Computed values

## MnCo2Ni in Pmm2, neutral Ni-on-Co antisite (next to 6 Co, 4 Mn and 2 Ni), 32-atom cell, from the pure elements
GGA-PBE results
E_form: -0.21 eV

## BaMg2Bi2 in P-3m1, neutral Bi vacancy, under +1.5% of biaxial strain in the (0001) plane, 30-atom cell, from the pure elements
SevenNet-l3i5 (machine-learned potential) results
E_form: 1.74 eV

## monoclinic aluminum carbide (Al₄C₃) in #12, neutral missing Al atom (site 2 of 2), +1.2% biaxial (112̄0) strain, 28-atom supercell, Al-rich conditions
GGA-PBEsol results
remark: doubtful: it includes the strain energy of another functional's geometry
E_form: 4.78 eV

## orthorhombic MgGaAlO₄ in #74, neutral missing O atom (next to 2 Al, 1 Ga and 1 Mg), 28-atom host supercell, chemical potentials taken from the elemental phases
MACE-MPA-0 (machine-learned potential) results
E_form: 6.57 eV

## TaMoS3Te in P3m1, neutral Ta vacancy, 24-atom cell, from the pure elements
optB88-vdW results
remark: doubtful: it includes the strain energy of another functional's geometry
E_form: 5.27 eV

## 2H-WS2 in P63/mmc, neutral W-on-S antisite, 24-atom cell, W-rich
rev-vdW-DF2 results
E_form: 4.99 eV

## trigonal Al₂AsP in #156, neutral interstitial Li atom, 36-atom host supercell, chemical potentials taken from the elemental phases
GGA-PBEsol results
remark: doubtful: it includes the strain energy of another functional's geometry
E_form: 0.34 eV

## W3MoS2Se6 in Pm, neutral Mo-on-W antisite (site 2 of 3), 24-atom cell, from the pure elements
r2SCAN+rVV10 results
remark: doubtful: it includes the strain energy of another functional's geometry
E_form: -0.42 eV